Calculated properties

1. tetragonal Cd2GeSe4 in I-42m, tetragonal, (101) face, 10.5 Å slab: DFT (PBEsol) surface formation energy 0.3 J m⁻²
2. monoclinic SrZnF5 in C2/c, monoclinic: DFT (r2SCAN) length of lattice vector a 9.312 angstrom, unit-cell parameter b 6.580 angstrom, c 7.996 angstrom
3. tetragonal SiS2 in I-42d, tetragonal: RS-DDH calculated widest band gap in the vicinity of the Fermi level 4.734 eV, calculated HOMO-LUMO gap 4.734 eV
4. tetragonal Rh4Zn2SnSi in P4/mmm, tetragonal: DFT (r2SCAN) length of lattice vector a 4.135 angstrom, c 6.498 angstrom
5. orthorhombic Mg4Zn4SeTe7 in Pmm2, orthorhombic: BLYP ΔHf -0.8 eV per atom
6. rhombohedral AgCrTe2 in R-3m, rhombohedral, (10-10) face, 4.5 Å slab: MS1 work function 4.8 eV
7. monoclinic SrFeO2Cl in C2/m, monoclinic, neutral Fe vacancy, 30 atoms/cell: PBEsol+DMFT (remark: not the ground state) maximum long-time d-shell magnetic moment in the paramagnetic phase 4.641 μ_B, largest unscreened (instantaneous) d-shell local moment 4.675 μ_B
8. Zr4N5 in C2/m, (001) surface, 6.8 Å film: hybrid DFT (HSE06) calculated bandgap energy 0.0 eV